Simulation summary

* monoclinic Hg4S2SeTe in Cm, monoclinic, (010) face, film thickness 10.8 Å: Stillinger-Weber (force field) surface energy 0.5 J/m²
* hexagonal ZrN in P63/mmc, hexagonal, (10-10) face, film thickness 5.5 Å: PBEsol surface energy 1.7 J/m²
* CrSi2-type TaGe2, (0001) face, film thickness 6.7 Å: PBEsol surface energy 2.0 J/m²
* theta-Al2O3 in C2/m, (001) surface, 5.4 Å film: PBEsol (remark: doubtful: it includes the strain energy of another functional's geometry) surface energy 1.5 J/m² [experiment: Al2O3 (phase not stated): mean surface energy 0.905 J/m² (polycrystal)]
* Pb6SeS5 in C2/m, (010) surface, 6.4 Å film: optB88-vdW (remark: doubtful: it includes the strain energy of another functional's geometry) surface energy 0.7 J/m²
* monoclinic Hf2CN in C2/m, monoclinic, (100) face, film thickness 9.7 Å: PBEsol (remark: doubtful: it includes the strain energy of another functional's geometry) surface energy 3.7 J/m²
* CuPt-ordered AlGaAs2 in R3m, (11-20) surface, 4.0 Å film: RPBE+D3 (remark: doubtful: it includes the strain energy of another functional's geometry) surface energy 0.7 J/m²
* tetragonal BaFe2As2 in I4/mmm, (100) surface, 7.8 Å film: r2SCAN+rVV10 (remark: doubtful) surface energy 1.5 J/m²